Simulation summary

GGA-PBEsol run on trigonal K2GeF6 finished: static dielectric constant κ = 7.5